Cu (Fm-3m), Si-B pair (Si on Cu's site and interstitial B), 108-site supercell by RPBE on rescaled r2SCAN geometries (remark: not checked against measurements; the lone B has another site of nearly the same energy; may not be converged with the k-mesh) -> E_bind for the most energetically favourable geometry found (positive if bound) 0.035 eV